Simulation summary

| Compound | Space group | Case | Functional | Remark | Result |
|---|---|---|---|---|---|
| α-Ga₂O₃:Cl (R-3c) with Cl_O on 4.17% of O sites, 2.6×10²¹ cm⁻³ | - | periodic dopants in the neutral charge state, lattice vectors of the r2SCAN-relaxed undoped host, spin-orbit effects omitted | DFT-r2SCAN | the same calculation in HSE06 missed its lab check | computed doping-induced band gap change between the host-like band edges 0.051 eV |
| monoclinic HfO2 | P21/c | Ca on Hf's site next to Ta on Hf's site, charge 0, spin 1/2, about C1 symmetry, nucleus: Ta with 7 O at 1.87 to 2.24 Å, part of the defect, 3.85 Å from the atom with the most spin | r²SCAN on HSE06 geometries | this charge is never the stable one | N↑ − N↓ in the atom's Voronoi cell -0.001 electrons |
| otherwise H-covered Si(001) with a (2×1) reconstruction | - | reaction Ge2H5* → GeH* + GeH4(g) (elimination from an adsorbed fragment; the group's GeH3 leaves with one of its own H atoms) at the two atoms of one dimer (Ge-Ge2H5 and Ge-H), A = 2.36 nm² per surface cell | RPBE//r²SCAN+rVV10 | not checked against measurements | activation barrier, largest rise from a minimum to a saddle 1.55 eV |
| cubic boron nitride (BN) | F4̄3m | Br interstitial defect, in the lowest-energy configuration along its migration path | DFT-r2SCAN | a rival form or path lies close; not checked against measurements | relaxation volume for q = -1, EF at the VBM 28.9 Å³; V_rel (q = -1, EF = CBM) 28.4 Å³ |